Calculated properties

| Formula | System | Functional | Remark | Result |
|---|---|---|---|---|
| ZnO(0001) (wurtzite, hydroxylated, 5.6 bridging OH per nm²) | reaction O-H* + SiCl4 → O-SiCl3* + HCl (first ligand exchange), in-plane supercell area of 1.08 nm² | r2SCAN+rVV10 | other bonds change too; the polar slab has an unscreened field | zero-point correction to the reaction energy (from the separated reactants to the separated products) -0.10 eV |
| LiF (100) surface | ligand transfer F* + HI → I* + HF, which hands I to a top Li atom (originally bonded to 5 F), surface area of 1.18 nm² per cell | r2SCAN+rVV10 | the ligand ends on another atom | zero-point correction to the reaction energy (from the separated reactants to the separated products) 0.07 eV |
| hydroxylated α-Al2O3(0001), with 15.3 bridging OH per nm² | reaction O-WF5* + H2O → O-WF4(OH)* + HF (co-reactant's ligand exchange; following O-H* + WF6 → O-WF5* + HF; the grafted W is bonded to one O of the surface), 1.37 nm² cell | r2SCAN+rVV10 | other bonds change too | zero-point correction to the reaction energy (from the separated reactants to the separated products) -0.05 eV |
| InF₃ (011̄2) surface | ligand transfer F* + Ga(NMe2)3 → NMe2* + GaF(NMe2)2, which hands NMe2 to a top In atom (originally bonded to 6 F), surface area of 1.17 nm² per cell | r2SCAN+rVV10 | a structure isn't fully relaxed; its electronic state is in doubt; the product has a lower form | zero-point correction to the reaction energy (from the separated reactants to the separated products) -0.04 eV |
| InGaZnO₄ (amorphous) | reaction Ga-O + HBr → Ga-Br + H-O of one molecule with one Ga-O bond, attack at Ga 5-fold coordinated by O, leaving O 3-fold coordinated by Ga at 125° and 131° to the reacting bond, one 1.91 Å bond chosen for low product energy | r2SCAN+rVV10 | a learned potential made the glass; other bonds change too; the molecule falls apart with no barrier; includes a lasting rearrangement of the glass | zero-point correction to the reaction energy (from the free gas and the empty glass) 0.16 eV |
| otherwise clean Ge(001)-2×1 | reaction NH* → N* + H* (decomposition of an adsorbed fragment; the group's H moves to a surface Ge atom that is two bonds from its site) bridging the two atoms of one dimer (Ge and Ge), 2.56 nm² cell | r2SCAN+rVV10 | a state with two lone dangling bonds may have a lower, spin-polarized form; other bonds change too; the surface rearranged as it relaxed | zero-point correction to the reaction energy -0.09 eV |